Calculated properties

| Crystal | Symmetry | Method | Remark | Formation energy from the elements [eV per atom] |
|---|---|---|---|---|
| GdScO2 | R-3m | MS-B86bl | - | -2.8 |
| Co3PtMn4 | Im-3m | optB88-vdW | doubtful: it includes the strain energy of another functional's geometry | -0.1 |
| Li2TiF6 | P-31m | PBEsol | - | -3.3 |
| monoclinic In₂Al₄Se₅S | No. 8 | r²SCAN+D3(BJ) | - | -0.8 |
| PdPtAgGa | I4/mmm | SevenNet-0 (machine-learned potential) | - | -0.5 |
| trigonal Ga₃AlSbAs₃ | No. 156 | LDA | doubtful: it includes the strain energy of another functional's geometry | -0.3 |
| tetragonal Ag₂WS₄ | No. 121 | rVV10 | - | -0.4 |
| monoclinic SrMgTi₂SnO₈ | No. 8 | LAK | doubtful: it includes the strain energy of another functional's geometry | -3.0 |
| rhombohedral Sc₃N₂ | No. 166 | RPA@r²SCAN | - | -1.6 |
| orthorhombic WP | - | HSE06 | doubtful: it includes the strain energy of another functional's geometry | -0.4 |
| monoclinic PbSn₂HgTe₄ | No. 10 | r²SCAN+SOC | - | -0.2 |
| monoclinic Na₂TlInBr₄ | No. 10 | PBEsol | - | -1.2 |